DFT results

| Compound | Symmetry | Method | Electronic density of states near the Fermi level (within about 0.4 eV) [states/eV per atom] |
|---|---|---|---|
| In3Rh2Hf3 | P-62m | GAM | 0.587 |